DFT results

HSE06 gives the H_{i}-Vac_{Y} complex in cubic Y2O3 (space group Ia-3, cubic) (charge -1, spin 1/2, on the Y site with 6 O at a mean 2.28 Å, about C1 symmetry, nucleus: Y with 6 O at 2.12 to 2.39 Å, 2.39 Å from the atom with the most spin) (remark: this charge is never the stable one; the isotropic part lacks core polarization) a smallest-magnitude principal value of the ⁸⁹Y hyperfine tensor of 4.77 MHz, an yttrium-89 principal hyperfine coupling of intermediate magnitude of 4.96 MHz and an yttrium-89 principal hyperfine coupling of greatest magnitude of 5.63 MHz.